Calculated properties

According to r²SCAN+rVV10, an F atom (bonded to C; one of 6 alike) of intact adsorbed hexafluoroacetylacetone (enol) on fluorinated wurtzite ZnO(10-10) (F coverage 11.9 nm⁻²) (adsorbate coverage of 0.75 per nm²) (remark: the surface is metastable, as it has a lower form; at best metastable, as a reacted form is lower; a bond of the surface opens) has a F-C bond distance of 1.34 Å and a height relative to the topmost heavy atom of the surface before adsorption of 2.7 Å.

According to DFT-r2SCAN, Ga on Si's site next to interstitial F in 4H-SiC (P63mc) (4H polytype, charge 0, Cs symmetry) has a length of the defect's F-C bond of 1.468 Å and a total spin magnetic moment of 0 μ_B.